Calculations on CaZnGe (P63/mmc) with GGA-PBEsol yield a c-axis resistivity scaling figure of merit (ρ0λ) of 107.6 10⁻¹⁶ Ω m².